Simulation summary

Within PBEsol, NaLi3Ge8N12 [Cm] is found to have an alloy formation enthalpy from the Cmc21 parent compounds LiGe2N3 and NaGe2N3 of 10.84 meV atom⁻¹.